1. K2US3 [C2/m]: r²SCAN+rVV10 K 3p electron count per atom (filled states) 6.0, occupied K 3p band center relative to the Fermi level -14.28 eV, U 6d electron count per atom (filled states) 2.4, U 5f electron count per atom (filled states) 2.9, occupied U 5f band center relative to the Fermi level -1.13 eV, S 3p electron count per atom (filled states) 4.8
2. Ta2Mn3Ni [R-3m]: DFT (r2SCAN) Ta 5d electron count per atom (filled states) 4.2, occupied Ta 5d band center relative to the Fermi level -2.25 eV, Mn 3d electron count per atom (filled states) 5.7, occupied Mn 3d band center relative to the Fermi level -2.86 eV, Ni 3d electron count per atom (filled states) 8.8, occupied Ni 3d band center relative to the Fermi level -2.44 eV
3. MnPt6Zn5 [Cmmm]: DFT (r2SCAN) Mn 3d electron count per atom (filled states) 5.5, occupied Mn 3d band center relative to the Fermi level -3.22 eV, Pt 5d electron count per atom (filled states) 9.3, occupied Pt 5d band center relative to the Fermi level -3.45 eV, Zn 3d electron count per atom (filled states) 10, occupied Zn 3d band center relative to the Fermi level -7.43 eV
4. SrCoIrP2 [I-4m2]: DFT (r2SCAN) Co 3d electron count per atom (filled states) 7.9, occupied Co 3d band center relative to the Fermi level -2.31 eV, Ir 5d electron count per atom (filled states) 7.8, occupied Ir 5d band center relative to the Fermi level -4.45 eV, P 3p electron count per atom (filled states) 3.9, occupied P 3p band center relative to the Fermi level -4.87 eV